First-principles data

crystal & case & method & result \\
\hline
Co & (0001) film, about 10 Å thick & PBE & density of states within about 0.2 eV of the Fermi level 0.974 states/eV per atom; spin polarisation near the Fermi level -67.61 %; largest spin moment on one atom 1.755 μB \\
Al$_{2}$GeI$_{2}$ & Sb on the Ge site in a sheet, 1-in-7 replacement & rVV10 & work function 4.80 eV \\